Compound & Symmetry & Case & Method & Remark & Density of states within about 0.2 eV of the Fermi energy [states/eV per atom] \\
\hline
Pd$_2$Ni$_3$ intermetallic & C2/m & (100) surface, 3.7 Å thick film & PBE & doubtful & 1.679 \\